| Crystal | Symmetry | Theory | Birefringence at 589 nm (if below the direct band gap) | Real part of the refractive index at 589 nm (provided the direct gap exceeds the photon energy) |
|---|---|---|---|---|
| CuGdS₂ | P2₁/c | r2SCAN with independent particles and HSE06's gap, at 589 nm | 0.185 | 3.17 |